Calculated properties

Within HISS, Pt on Si's site in 3C-SiC in F-43m (net spin 2 μB at charge 0 and 3 μB at charge -1) (remark: the spin is unsure) is found to have a ΔQ (0/-1) of 0.77 amu^½ Å and a largest single-atom relaxation between charge states 0 and -1 of 0.06 Å.